{"formula": "BaSn2Te3 (110)", "sg": "Pmc2_1, #26", "case": "film 4.1 angstroms in thickness", "xc": "DFT-LDA", "electron affinity [eV]": 3.44}
{"formula": "MgSn4ZnO6", "case": "two-dimensional structure", "xc": "DFT-LDA", "remark": "doubtful", "electron affinity [eV]": 2.51}
{"formula": "MgPb2Sn2Se5 (100)", "sg": "Imm2, #44", "case": "film 8.3 angstroms in thickness", "xc": "LAK", "electron affinity [eV]": 3.20}
{"formula": "CdHgOSe (100)", "sg": "Pca2_1, #29", "case": "film 16.7 angstroms in thickness", "xc": "r2SCAN meta-GGA", "electron affinity [eV]": 5.15}
{"formula": "AgNO3", "sg": "P21212", "case": "(001) surface, 10.2 Å film", "xc": "r2SCAN+SOC", "electron affinity [eV]": 4.20}
{"formula": "In2GaAlTe4", "sg": "C2", "case": "(100) surface, 10.5 Å film", "xc": "WC", "remark": "doubtful: the cells may differ in a second way, such as a distortion that only some of them made, so their differences needn't come from the stated change", "electron affinity [eV]": 4.70}
{"formula": "BaMgS2", "case": "(001) film, about 9 Å thick (on the ordered crystal's own axes), with Ca for the outermost Ba", "xc": "DFT-LDA", "electron affinity [eV]": 3.27}
{"formula": "NaSrBi", "sg": "P-62m", "case": "(10-10) surface, 21.6 Å film", "xc": "HSE06 hybrid DFT", "electron affinity [eV]": 2.52}
{"formula": "SbSeO", "sg": "C2", "case": "sheet, 4 layers", "xc": "rev-vdW-DF2", "electron affinity [eV]": 4.11}
{"formula": "MgCd2HgTe4 (11-20)", "sg": "P3m1, #156", "case": "film 11.5 angstroms in thickness", "xc": "DFT (PBEsol)", "electron affinity [eV]": 4.02}
{"formula": "LiCaBi (100)", "sg": "Pnma, #62", "case": "film 11.5 angstroms in thickness", "xc": "r2SCAN meta-GGA", "electron affinity [eV]": 2.71}
{"formula": "MgCdZnSe3 (11-20)", "sg": "P3m1, #156", "case": "film 6.2 angstroms in thickness", "xc": "DFT (PBEsol)", "electron affinity [eV]": 3.79}